Formula & Space group & System & Theory & Result & experiment \\
\hline
BaAu₃Ni₂ & P6/mmm & - & HSE06 hybrid DFT & volume per atom 19 A^3/atom & - \\
C₁₄H₁₈Cu₂Cl₄N₂ & C2/m & - & r2SCAN+D3(BJ) & enthalpy of formation -0.2 eV per atom & - \\
PrSCl & P4/nmm & +3.6% [110]/[001] shear strain & TASK & largest local spin magnetic moment μ_spin 1.876 μB & - \\
Ca₂LiGa₃Al₄ & P4̄m2 & - & PET-OMat-S (machine-learned potential) & wavenumber of the lowest-lying optical phonon at the Brillouin zone centre (negative if imaginary) 62.44 cm⁻¹ & - \\
GeSc₂HfO₆ & P6̄m2 & - & r2SCAN meta-GGA & enthalpy of formation -3.0 eV per atom & - \\
post-aragonite SrCO₃ & Pmmn & - & HSE06+BSE & E_b (lowest direct exciton) 2.229 eV; energy of the first bright exciton 5.917 eV; index of refraction at 589 nm (excitons included) 1.794 & SrCO3 (Pnma): refractive index 1.61 (at 589 nm) \\
C₇H₈S & P2₁ & at a pressure of 6 GPa & rVV10 & volume per atom 8 A^3/atom & - \\
Sc₃Pd₂Ag & P4/mmm & - & MACE-MPA-0 (machine-learned potential) & volume per atom 19 A^3/atom & - \\
CuSiS2Se & C2/m & +3.6% biaxial strain in the (001) plane, other dimensions held & rev-vdW-DF2 & N(E) within ~0.2 eV of E_F 0.647 states/eV per atom; strain energy E_s 15.24 meV/atom; mean in-plane stress (negative in compression) 3.050 GPa & - \\
NbMo & Pm3̄m & - & TPSS & N(E) within ~0.2 eV of E_F 0.578 states/eV per atom; average Fermi velocity 8.458 10⁵ m/s & - \\
H₄Hg₂N₂BrCl & Pmm2 & (001) plane strained biaxially by -2.4% & HSE06 hybrid DFT & longest H bond length in the first coordination shell 1.021 angstrom; out-of-plane strain ε_⊥ for the (001) orientation 2.842 % & - \\
Gd₂MoO₆ & I4̄2m & - & M06-SX & net magnetic moment μ 1.6 μB per atom & - \\